Computed values

Crystal & System & Theory & Remark & Result \\
\hline
one Ga atom on free-standing monolayer 1T-HfS2 with one S vacancy in the upper face & where it lands from above, in a periodic sheet of 47 atoms & r²SCAN+rVV10 & the spin state depends on the k-mesh & highest filled level relative to the vacuum (on the atom's side) -5.05 eV; lowest empty level relative to the vacuum (on the atom's side) -4.96 eV \\
one silver atom on an unsupported InSe monolayer with one selenium vacancy on the upper side & as adsorbed, incident from above, supercell with 63 atoms in the sheet & r²SCAN+rVV10 & - & highest filled level relative to the vacuum (on the atom's side) -4.72 eV; lowest empty level relative to the vacuum (on the atom's side) -4.27 eV \\
one Cr atom on defect-free freestanding single-layer GaS & adsorption site, 64-atom periodic sheet & r²SCAN+rVV10 & - & highest filled level relative to the vacuum (on the atom's side) -5.29 eV; lowest empty level relative to the vacuum (on the atom's side) -3.65 eV \\
free-standing monolayer h-BN with a Stone-Wales defect & 72-atom supercell of the sheet & HSE06+rVV10 on r²SCAN+rVV10 geometries & - & highest filled level relative to the vacuum (upper face) -6.22 eV; lowest empty level relative to the vacuum (upper face) -1.52 eV \\